Simulation summary

CuAu-ordered In$_{0.5}$Ga$_{0.5}$Sb (space group P$\bar{4}$m2, no. 115), Ga_In + In_Ga antisite pair, charge: 0 by r²SCAN+rVV10 → close anti-site pair energy -0.10 eV